DFT results

single H adatom on one-layer WS2 by HSE06//r2SCAN+rVV10 (remark: the same calculation in r2SCAN+rVV10 missed its lab check on barriers) → ΔE_hop, easy direction 0.410 eV
third intermediate in the aqueous cleavage of the Si-P bond of SiF3-PH2 (a cluster model of phosphorus-doped silicon) by HF2⁻, 3 further explicit waters, etchant at 1 mol/L, associative path; at this point: adduct by ωB97M-V/SMD//B3LYP-D4 → Si(central)–P(leaving) Wiberg index 0.42, IAO partial charge of the central Si 1.94 e, leaving-phosphorus IAO charge 0.23 e
wurtzite AlN (space group P63mc), scandium-vacancy pair (Sc_Al–v_Al), net spin 3 μB at charge 0 and 2 μB at charge -1 by DFT (r2SCAN) (remark: the spin is unsure) → mass-weighted displacement ΔQ between charge states 0 and -1 1.53 amu^½ Å, max. atomic displacement, 0/-1 0.16 angstrom
Au (space group Fm-3m), interstitial B, most stable site, B next to 6 Au by DFT (r2SCAN) → B LVM energy (lowest of 3 modes, fixed host) 57 meV, second-lowest of the three local vibrational mode energies of B (host atoms fixed) 57 meV, ħω_max of the three B modes (fixed host) 57 meV
α-cristobalite SiO2(101) with 4.9 single silanols per nm², band of the Si-O stretch of OH bonded to Si (mixed with the bend of OH bonded to Si; the lower in wavenumber of 2 such; 2 modes per cell) at the reacting site after the step O-SiH2I* + H2O → O-SiH2(OH)* + HI (earlier: SiH2I2 binds at O-H and loses I as HI), 1.6 nm² cell by r2SCAN+rVV10 (remark: the product may have lower forms) → mean internuclear distance r of the bonds taking part in the stretch 1.639 angstrom, Cartesian spring constant between the bonded atoms along the internuclear axis 25.7 eV/Å², contribution of the assigned motion to the band 69 %
S solute at the Σ9 (114)[1-10] STGB in bcc W, interstitial, 1.17 solute atoms per nm² by PBEsol+SOC + Landauer transport (remark: the same calculation in r2SCAN missed its lab check on pure metals' clean boundaries; may not be converged) → RA_doped − RA_clean 0.080 fΩ m², resistance-area product 1.68 fΩ m², average reflection probability R 57.5 %, Landauer conductance per unit area 0.3430 ×10¹⁵ S/m²
Ga-Zn-O in the amorphous phase (Ga:Zn at. ratio 1:2), O atom (neighbours Ga at 1.83 Å (which has 4 O), Zn at 1.91 Å (4 O), Zn at 1.91 Å (4 O)), defect-free, quenched sample 7, rearranged to a lower form, 1 eV broadening, energy scale calibrated to ZnO's measured peak by r2SCAN with a full core hole (remark: not checked against measurements; a learned potential made the glass) → O K-edge absorption cross section at the 1st of 5 peaks 0.85 Mb, cross section at the 2nd of 5 maxima in the O K-edge NEXAFS 0.90 Mb, absolute height of the 3rd of 5 oxygen K-edge absorption peaks 0.97 Mb, O K-edge absorption cross section at the 4th of 5 peaks 0.71 Mb, O K-edge absorption cross section at the 5th of 5 peaks 0.41 Mb
short-circuited Pt(001)/PbZr0.5Ti0.5O3(001)/Pt(001) capacitor with a tetragonal P4mm film, 16 cation planes thick, ending in (Zr,Ti)O2 below and PbO above, ordered alloy, fcc Pt strained to fit the film, abrupt single-domain model by PBEsol on r2SCAN+rVV10 geometries (remark: not checked against measurements; such voltages were far off in lab checks, mostly with the wrong sign) → (φn^top − φn^bottom)/e at zero displacement field 0.44 V